Calculated properties

* ordered In0.5Ga0.5AlO3 (R3m, No. 160), zinc incorporated on the indium sublattice (Zn_In), 1 in every 4 substituted: hybrid DFT (HSE06) calculated largest energy gap near the Fermi level 3.588 eV, calculated energy separation between the highest filled and lowest empty states 0.000 eV, net spin magnetisation per cell 1 μB, largest atomic spin magnetic moment 0.141 μB
* Zn2AuLa8 (C2/m, No. 12), (110) surface, 10.0 Å thick film: mBEEF (remark: doubtful: it includes the strain energy of another functional's geometry) surface energy σ 0.80 J/m²
* H4Al2Si2O9 (P1), sheet, 1 layer: HSEsol (remark: doubtful) IP 9.59 eV
* ordered ZrSiTe0.5Se0.5 (P4mm, No. 99): DFT (PBEsol) formation energy from the elements -1.02 eV/atom
* Au2GdSi2 (I4/mmm, No. 139): HSE12s net magnetic moment μ 1.41 Bohr magnetons per atom
* Ag3SbSe3 (R-3, No. 148): DFT (r2SCAN) calculated largest energy gap near the Fermi level 0.756 eV, calculated energy separation between the highest filled and lowest empty states 0.756 eV
* Ru5Nb2Ti3 (P4/mmm, No. 123), (110) surface, 6.5 Å thick film: DFT (LDA) (remark: doubtful) DOS within ~0.2 eV of E_F 0.764 states/eV per atom
* Nb3WMo2, (001) film, about 14 Å thick ({110} on the underlying cubic axes), with Ta for the outermost Mo: hybrid DFT (HSE06) calculated E_g 0.00 eV